Computed values

CuAu3Al2 [Imma] by r2SCAN -> worst-axis resistivity scaling figure of merit ρ0 × λ 12.0 ×10⁻¹⁶ Ω m²
Ni4Rh3 [I4/mmm] by r2SCAN -> worst-axis resistivity scaling figure of merit ρ0 × λ 10.2 ×10⁻¹⁶ Ω m², degree of spin polarization of the current 11 %
RhV2Se4 [C2/m] by r2SCAN -> worst-axis resistivity scaling figure of merit ρ0 × λ 53.4 ×10⁻¹⁶ Ω m²
CaAg2Ga2 [P4/nmm] by r2SCAN -> worst-axis resistivity scaling figure of merit ρ0 × λ 14.3 ×10⁻¹⁶ Ω m²
K3AgSe4 [Immm] by r2SCAN+rVV10 -> worst-axis resistivity scaling figure of merit ρ0 × λ 433 ×10⁻¹⁶ Ω m²
RhPtP [Pcca] by r2SCAN -> worst-axis resistivity scaling figure of merit ρ0 × λ 19.7 ×10⁻¹⁶ Ω m²
ordered KMg0.5Zn1.5F6 [R-3m] by r2SCAN -> worst-axis resistivity scaling figure of merit ρ0 × λ 125 ×10⁻¹⁶ Ω m², degree of spin polarization of the current -100 %
BaAg6Si2 [P4/mmm] by r2SCAN -> worst-axis resistivity scaling figure of merit ρ0 × λ 17.9 ×10⁻¹⁶ Ω m²
Ce3Si2 [P4/mbm] by r2SCAN -> worst-axis resistivity scaling figure of merit ρ0 × λ 56.3 ×10⁻¹⁶ Ω m², degree of spin polarization of the current 1 %
Y6C2Te3S [C2/m] by r2SCAN -> worst-axis resistivity scaling figure of merit ρ0 × λ 79.7 ×10⁻¹⁶ Ω m²
PtCu5Au4 [P4/mmm] by r2SCAN -> worst-axis resistivity scaling figure of merit ρ0 × λ 11.7 ×10⁻¹⁶ Ω m²
Sr2NiRh3Ga4 [P-4m2] by r2SCAN -> worst-axis resistivity scaling figure of merit ρ0 × λ 28.1 ×10⁻¹⁶ Ω m²
CoRhPd4 [C2/m] by r2SCAN -> worst-axis resistivity scaling figure of merit ρ0 × λ 15.3 ×10⁻¹⁶ Ω m², degree of spin polarization of the current 46 %
Ba3YTe4 [Cmmm] by r2SCAN+rVV10 -> worst-axis resistivity scaling figure of merit ρ0 × λ 42.8 ×10⁻¹⁶ Ω m²
CaMg14Sb [Amm2] by r2SCAN -> worst-axis resistivity scaling figure of merit ρ0 × λ 22.9 ×10⁻¹⁶ Ω m²
NiPtIrO6 [P-31c] by r2SCAN+U -> worst-axis resistivity scaling figure of merit ρ0 × λ 171 ×10⁻¹⁶ Ω m², degree of spin polarization of the current -100 %